formula; case; method; remark; stable charge with the Fermi level at the VBM of 4H-SiC [e]; stable charge with the Fermi level at the CBM of 4H-SiC [e]
Si vacancy with added 2 H near the interface of SiO2 on the polar faces of 4H-SiC; 0.7 Å from the SiO₂/4H-SiC(0001) Si-face interface (interface 1), on the 4H-SiC side; HISS; "one site in one model; shallow levels aren't counted; the passivant doesn't stay bonded at the defect; the defect moves or rebonds away from this site; includes a wider rearrangement of the stack; its depth differs with its charge; a broken-symmetry spin state"; 4; -2